Computed values

Sn4Ge7Si (space group P3m1, trigonal) was studied in GFN1-xTB (tight binding), where its bulk modulus B0 equals 65 GPa.
Within EAM (force field), Fe7PtPd6 (space group P4/mmm, tetragonal) (-0.75% biaxial strain in the (001) plane) is found to have an average volume per atom of 13.2 Å³/atom.
Within r²SCAN, SnGeSe4 (space group P-3m1, trigonal) (remark: doubtful: it includes the strain energy of another functional's geometry) is found to have a formation energy from the elements of -0.23 eV per atom.
Within r²SCAN, rutile IrO2 (-2% uniaxial strain along [110]) is found to have a lowest zone-center optical phonon frequency (negative if imaginary) of 172.1 cm^-1.
Within PBEsol, NaKNb2O6 (space group R3) is found to have a formation energy from the elements of -2.59 eV per atom.
CuBiNH (space group R3m, rhombohedral) was studied in LDA, where its average volume per atom equals 12.9 Å³/atom.
Within PBE, Ta2NbCrN4 (space group P3m1) (+1.2% biaxial strain in the (0001) plane) (remark: doubtful) is found to have a calculated VBM–CBM gap of 0.00 eV.
Within r²SCAN, Ge3Si3N8 (space group Pm, monoclinic) (-0.8% biaxial strain in the (001) plane) is found to have an average volume per atom of 11.2 Å³/atom.
rhombohedral Al4C3 (space group R-3m, rhombohedral) was studied in r²SCAN, where its electron effective mass equals 0.35 m_0.
Within LDA, ScTaO4 (space group P-4m2, tetragonal) (at 9 GPa) is found to have a calculated minimum direct energy gap of 2.928 eV.
WReS2Se2 (space group P-6m2, hexagonal) (+0.75% biaxial strain in the (0001) plane) was studied in r2SCAN+D3(BJ), where its average volume per atom equals 19.0 Å³/atom.
NiCu9 (space group P-6m2, hexagonal) (-1% uniaxial strain along [11-20]) was studied in PBEsol (remark: doubtful), where its energy difference ΔE with respect to the unstrained lattice equals 0.902 meV/atom.
HfTiTe4 (space group Pc, monoclinic) was studied in PBEsol, where its formation energy from the elements equals -0.57 eV per atom.
Within LDA, CdHg2Te3 (space group Cm, monoclinic) (remark: doubtful: it includes the strain energy of another functional's geometry) is found to have a formation energy from the elements of -0.18 eV per atom.
SrCaNi4As4 (space group C2/m, monoclinic) (+3% uniaxial strain along [100]) was studied in PBEsol, where its longest As bond length in the first coordination shell equals 2.763 Å and its average transverse strain equals -0.697 %.
Al4P3N (space group P-43m) was studied in PBE, where its calculated VBM–CBM gap equals 0.55 eV.
Within PBEsol, VMo3N4 (space group P-3m1, trigonal) (+2% biaxial strain in the (0001) plane) is found to have an electronic density of states near the Fermi level (within about 0.2 eV) of 0.436 states/eV per atom, an energy difference ΔE with respect to the unstrained lattice of 15.75 meV/atom and a mean in-plane normal stress in the tension-positive convention of 13.11 GPa.
Within PBE+D3(BJ), HgClI (space group P-4m2, tetragonal) (+4.5% shear strain between [100] and [001]) (remark: doubtful) is found to have a harmonic mean of the directional hole effective masses of 0.574 m_0.
1T-LiTiSe2 (space group P-3m1, trigonal) was studied in revPBE, where its electronic density of states near the Fermi level (within about 0.2 eV) equals 0.571 states/eV per atom and its average band velocity magnitude at EF equals 3.428 10⁵ m/s.
Within PBEsol, BaHgFeAs2 (space group F222, orthorhombic) is found to have a net magnetic moment μ of 0.00 μB/atom.
SnSSe (space group P3m1) (on the lattice of ZrSSe) was studied in PBE+D3(BJ), where its isotropic shear modulus μ (Hill approximation) equals 24.24 GPa, its Hill Young's modulus EH equals 61.39 GPa, its C11 equals 129.9 GPa, its C12 equals 37.96 GPa and its C13 equals 20.26 GPa.
Within HSE06@PBE, SiO2 (space group I41/amd, tetragonal) (-2.4% uniaxial strain along [100], other dimensions held) is found to have a calculated VBM–CBM gap of 8.20 eV. As measured, unstrained SiO2 (phase not stated) has a band gap of 9.0 eV (300 K).
Within PBE, AlGa3O6 (space group Cm, monoclinic) is found to have a density of 5.147 g cm⁻³, a mean NN distance of 1.853 Å, an a of 12.38 Å, a b-axis length of 3.056 Å, a c-axis length of 5.826 Å and an angle β between the conventional lattice vectors a and c of 103.5 degrees.
RuNiGeSi (space group Pmn21) (-2% uniaxial strain along [100]) was studied in PBEsol, where its energy difference ΔE with respect to the unstrained lattice equals 3.219 meV/atom and its σ (uniaxial, tension positive) equals -3.819 GPa.